Calculated properties

At the GGA-PBEsol level, CdHg2Zn3Te6 (P3m1) (remark: doubtful) shows a lattice thermal conductivity along the c axis at 300 K of 0.859 W/(m K).
At the r²SCAN level, Al3B2P5 (R3m) (remark: doubtful: the k-mesh, or the interpolation on it, may be too coarse) shows a lattice thermal conductivity along the c axis at 300 K of 25.61 W/(m K).
According to GGA-PBEsol, KLiSe (P4/nmm) (at 1.5 GPa) (remark: doubtful) has a lattice thermal conductivity along the c axis at 300 K of 2.998 W/(m K).
According to r²SCAN, MgCdHg2Te4 (P-42m) (remark: doubtful) has a lattice thermal conductivity along the c axis at 300 K of 0.872 W/(m K).
At the GGA-PBEsol level, YAsO3 (R3m) (remark: doubtful) shows a lattice thermal conductivity along the c axis at 300 K of 5.163 W/(m K).
At the GGA-PBEsol level, LiMgSb (P63mc) (remark: doubtful: two programs disagree under PBEsol) shows a lattice thermal conductivity along the c axis at 300 K of 3.484 W/(m K).
As measured, HgTe0.8Se0.2 (alloy, zincblende, F-43m) has a thermal conductivity of 0.66 W/(m K) (polycrystal, 293 K, lattice part). According to r²SCAN, Hg5SeTe4 (I-4) (remark: doubtful) has a lattice thermal conductivity along the c axis at 300 K of 0.721 W/(m K).
According to GGA-PBEsol, InGa4P4Sb (R3m) (remark: doubtful) has a lattice thermal conductivity along the c axis at 300 K of 11.02 W/(m K).
According to r²SCAN, In6AlAs6P (R3m) (remark: doubtful) has a lattice thermal conductivity along the c axis at 300 K of 12.40 W/(m K).
According to r²SCAN, ScGa5N6 (P3m1) (remark: doubtful: two programs disagree under PBEsol) has a lattice thermal conductivity along the c axis at 300 K of 52.15 W/(m K).
Experiment gives Si0.75Ge0.25 (alloy, amorphous) a thermal conductivity of 0.76 W/(m K) (298 K, sputtered film, out-of-plane). At the r²SCAN level, GeSi3 (P3m1) (pressurized to 2 GPa) (remark: doubtful: two programs disagree under PBEsol) shows a lattice thermal conductivity along the c axis at 300 K of 62.16 W/(m K).
At the GGA-PBEsol level, Ca2TeF2 (I4/mmm) (remark: doubtful: two programs disagree under PBEsol) shows a lattice thermal conductivity along the c axis at 300 K of 3.138 W/(m K).
According to r²SCAN, SnGeSi3 (R3m) (remark: doubtful) has a lattice thermal conductivity along the c axis at 300 K of 22.66 W/(m K).
According to r²SCAN, In3BP4 (P-4m2) (remark: doubtful) has a lattice thermal conductivity along the c axis at 300 K of 5.524 W/(m K).
At the r²SCAN level, GaAl4N5 (I-4) (remark: doubtful) shows a lattice thermal conductivity along the c axis at 300 K of 95.81 W/(m K).
According to rev-vdW-DF2, AlTe (R3m) (pressurized to 4 GPa) (remark: doubtful) has a lattice thermal conductivity along the c axis at 300 K of 5.334 W/(m K).
At the r²SCAN level, Al6As5Sb (P-4m2) (remark: doubtful) shows a lattice thermal conductivity along the c axis at 300 K of 31.24 W/(m K).
At the r²SCAN level, Sc4In2GaN7 (R3m) (remark: doubtful) shows a lattice thermal conductivity along the c axis at 300 K of 4.416 W/(m K).
At the GGA-PBEsol level, HgCdSSe (R3m) (remark: doubtful: two programs disagree under PBEsol) shows a lattice thermal conductivity along the c axis at 300 K of 1.998 W/(m K).
According to GGA-PBEsol, Ga2AlAs3 (P3m1) (pressurized to 2 GPa) (remark: doubtful: two programs disagree under PBEsol) has a lattice thermal conductivity along the c axis at 300 K of 28.52 W/(m K).
At the GGA-PBEsol level, Cd4SSe2Te (P3m1) (remark: doubtful) shows a lattice thermal conductivity along the c axis at 300 K of 3.555 W/(m K).
At the r²SCAN level, CdHg3Zn2Se6 (P3m1) (remark: doubtful) shows a lattice thermal conductivity along the c axis at 300 K of 0.426 W/(m K).
According to r²SCAN, HgZn3S4 (P3m1) (remark: doubtful: two programs disagree under PBEsol) has a lattice thermal conductivity along the c axis at 300 K of 1.635 W/(m K) and a mean lattice thermal conductivity at 300 K with a single isotope of each element of 3.471 W/(m K).
According to GGA-PBEsol, InGa2PSb2 (P3m1) (remark: doubtful; metallic, and in good metals electrons carry most of the heat; the lattice part leaves out scattering by electrons, so may be too high) has a lattice thermal conductivity along the c axis at 300 K of 4.651 W/(m K).
At the GGA-PBEsol level, In7PAs6 (R3m) (remark: doubtful) shows a lattice thermal conductivity along the c axis at 300 K of 18.20 W/(m K).
At the GGA-PBEsol level, MgBeSe2 (P-4m2) (remark: doubtful) shows a lattice thermal conductivity along the c axis at 300 K of 15.79 W/(m K).
At the r²SCAN level, YSc2Al3N6 (P-3m1) (remark: doubtful) shows a lattice thermal conductivity along the c axis at 300 K of 7.766 W/(m K).
When ZnS (phase not stated) is measured, the thermal conductivity is 27 W/(m K) (polycrystal, CVD, multispectral grade). At the GGA-PBEsol level, ZnS (P42/mnm) (remark: doubtful) shows a lattice thermal conductivity along the c axis at 300 K of 20.37 W/(m K).
At the GGA-PBEsol level, CdCN2 (R-3m) (+0.75% uniaxial deformation along [1-100]) (remark: doubtful) shows a lattice thermal conductivity along the c axis at 300 K of 7.382 W/(m K).
At the r²SCAN level, Ga5P3Sb2 (R3m) (remark: doubtful) shows a lattice thermal conductivity along the c axis at 300 K of 14.54 W/(m K).
At the r²SCAN level, MgHg2Zn3Se6 (P3m1) (remark: doubtful) shows a lattice thermal conductivity along the c axis at 300 K of 0.748 W/(m K).
According to r²SCAN, SrTaNO2 (I4cm) (remark: doubtful) has a lattice thermal conductivity along the c axis at 300 K of 7.312 W/(m K).